| formula | symmetry | theory | result |
|---|---|---|---|
| RbNp(SO4)2 | P21/c | r²SCAN | C11 43.6 GPa; C12 26.4 GPa; C13 25.8 GPa; C22 60.8 GPa; C23 18.8 GPa; C33 56.6 GPa |
| C5H9N3S | P-1 | r²SCAN+rVV10 | C24 -12.2 GPa; C25 7.1 GPa; C26 -4.9 GPa; C34 1.4 GPa; C35 0.7 GPa; C36 -1.4 GPa |
| Sc2CuZn | Cmcm | r²SCAN | C11 118 GPa; C12 71.4 GPa; C13 54.4 GPa; C22 136 GPa; C23 66.4 GPa; C33 145 GPa |
| Er6CoBr10 | P-1 | r²SCAN+rVV10 | C11 59.0 GPa; C12 11.0 GPa; C13 10.3 GPa; C22 56.5 GPa; C23 14.5 GPa; C33 49.6 GPa |
| RhIrZn6 | Pmm2 | r²SCAN | C44 21.0 GPa; C55 56.2 GPa; C66 34.3 GPa |
| KTiS2 | R-3m | r²SCAN | C11 113 GPa; C12 29.0 GPa; C13 32.7 GPa; C33 116 GPa; C44 39.9 GPa; C14 14.9 GPa |
| Zr2Al3 | P4/m | r²SCAN | C16 -0.7 GPa |
| HfFe5 | F-43m | r²SCAN | C11 275 GPa; C12 112 GPa; C44 103 GPa |
| Ca2Ir4ZnP3 | P-4m2 | r²SCAN | C11 235 GPa; C12 137 GPa; C13 138 GPa; C33 271 GPa; C44 60.4 GPa; C66 78.8 GPa |
| Y6CO2N2 | C2/m | r²SCAN | C11 234 GPa; C12 70.1 GPa; C13 61.2 GPa; C22 258 GPa; C23 69.8 GPa; C33 265 GPa |
| GeAs2O7 | P-1 | r²SCAN | C11 173 GPa; C12 43.3 GPa; C13 47.3 GPa; C22 112 GPa; C23 61.7 GPa; C33 102 GPa |
| NiNb3S6 | P6_322 | r²SCAN | C11 215 GPa; C12 61.2 GPa; C13 35.5 GPa; C33 131 GPa; C44 51.3 GPa |
| TlYP2S6 | P2_1 | r²SCAN | C11 56.7 GPa; C12 17.7 GPa; C13 15.1 GPa; C22 46.3 GPa; C23 17.0 GPa; C33 31.7 GPa |
| Cu3Ga2Cr12Se24 | I-4m2 | r²SCAN | C11 111 GPa; C12 46.1 GPa; C13 51.9 GPa; C33 105 GPa; C44 30.3 GPa; C66 26.4 GPa |
| WMoTe3Se | P-6m2 | r²SCAN+rVV10 | C11 149 GPa; C12 32.3 GPa; C13 11.3 GPa; C33 45.2 GPa; C44 17.5 GPa |
| Li3ScRh2O6 | C2/m | r²SCAN | C44 38.8 GPa; C55 67.4 GPa; C66 68.0 GPa; C15 5.1 GPa; C25 13.2 GPa; C35 17.5 GPa |